DFT results

crystal & system & theory & effective coordination number of Mg & mean bond length of Mg [Å] & effective coordination number of Hf & mean bond length of Hf [Å] & effective coordination number of Mo & mean bond length of Mo [Å] \\
\hline
polar orthorhombic (Pca21) HfO2 with Mg on 3.12% of the cation sites and Mo on 3.12% of the cation sites & stress-free, one quasi-random Hf30MgMoO64 cell & r2SCAN+rVV10 & 6.3 & 2.157 & 6.7 & 2.127 & 6.2 & 1.965 \\